formula  space group  case  theory  remark  result
RbK2SnSb3  Cm  (010) surface, 10.8 Å film  HSE  doubtful: it includes the strain energy of another functional's geometry  surface formation energy 0.35 J/m2
Ir4Rh4Zn4AlIn3  P-43m  -  GGA-PBEsol  doubtful  N(E) within ~0.4 eV of E_F 0.348 states/eV per atom
Cs5CuSb2  R-3m  (11-20) surface, 9.5 Å film  GGA-PBEsol  -  calculated energy gap 0.20 eV
Pt3S2Se2Te2  Cm  -  r2SCAN+D3(BJ)  -  N(E) within ~0.4 eV of E_F 0.247 states/eV per atom
C₂Mo₃N₂Ta  #187  -  optB88-vdW  doubtful: it includes the strain energy of another functional's geometry  E_f -0.57 eV per atom
NbRh (1 0 1) surface  #123  6.8-Å-thick slab  WC  doubtful: it includes the strain energy of another functional's geometry  surface formation energy 2.51 J/m2
CuLa₂Rh₄Sn₃  #115  neutral rhodium vacancy defect (site 1 of 3), 30-atom cell, μ_i = μ_i(pure element)  SevenNet-l3i5 (machine-learned potential)  doubtful: it relaxed to a cell whose proportions differ from the given one's by over 8%  energy of formation 1.18 eV
MnCo2Ge  Fm-3m  Be substituting for Mn, 1 in 8  GGA-PBEsol  -  substitution energy -0.12 eV
N₂OZr₈  #12  neutral zirconium vacancy defect (3-fold site), simulation box of 33 atoms  r²SCAN  -  N(E) within ~0.4 eV of E_F 0.653 states/eV per atom
ordered Ba₀.₇₅Sr₀.₂₅Au  #229  neutral barium vacancy defect, simulation box of 32 atoms  r²SCAN  -  mean outward relaxation of the nearest neighbours around the defect 0.163 Å; largest displacement of a host atom 0.266 Å
B₂K₂Se₇  #2  neutral selenium antisite on the boron site, simulation box of 44 atoms  ωB97X  doubtful  calculated largest energy gap near the Fermi level 5.077 eV
SrCa3Au2Zn6  Pm  -  PET-OMat-S (machine-learned potential)  doubtful: the cells may differ in a second way, such as a distortion that only some of them made, so their differences needn't come from the stated change  mixing enthalpy with respect to Cm Ca₂AuZn₃ and Cm Sr₂AuZn₃ 6.252 meV per atom